DFT results

Task: estimate the DFT (PBEsol) result for the band of the Ge-Si stretch of SiH3 bonded to Ge (mixed with the motion of the slab's own bonds; one mode per cell) at the reacting site after the step Si2H6(g) → SiH3* + SiH3* (at neighbouring atoms of two dimers in one row (bare Si and bare Ge)) on Si(001)-(2×1) surface terminated with hydrogen except at the reaction site (cell area 2.4 nm²) (remark: the product may have lower forms).
Answer: bond length averaged over the stretching bonds 2.375 Å

Task: estimate the r2SCAN+rVV10 result for the band of the O-H stretch of OH bonded to Si (one mode per cell) at the reacting site after the step O-H* + (O)2HfCl2* → (O)3HfCl* + HCl (earlier: HfCl4 binds at O-H and loses Cl as HCl, then the grafted group loses Cl as HCl to another O-H) on amorphous SiO2 with 4.1 OH per nm² (1.5 nm² cell) (remark: one small patch, and a learned potential made the glass; the product may have lower forms).
Answer: bond length averaged over the stretching bonds 0.959 Å and longitudinal Cartesian force constant between the bonded atoms 50.8 eV/Å²